DFT results

| Crystal | System | Theory | Kinetic energy of the fluorine atom's motion normal to the surface at 5.89 fs into the trajectory [eV] | Kinetic energy of the fluorine atom's motion normal to the surface at 12.73 fs into the trajectory [eV] | Kinetic energy of the fluorine atom's motion normal to the surface at 19.51 fs into the trajectory [eV] | Kinetic energy of the fluorine atom's motion normal to the surface at 29.21 fs into the trajectory [eV] | Kinetic energy of the fluorine atom's motion normal to the surface at 40.44 fs into the trajectory [eV] | Kinetic energy of the fluorine atom's motion normal to the surface at 52.71 fs into the trajectory [eV] |
|---|---|---|---|---|---|---|---|---|
| clean Al(111) + 14.5 F/nm² | recoil ejection of F from the surface, 8.851 eV F recoil perpendicular to and away from the surface, outermost site, 1 F–Al surface bond, cell area 0.83 nm², 0 K, one run | r2SCAN molecular dynamics | 7.11 | 4.90 | 3.47 | 2.41 | 1.89 | 1.66 |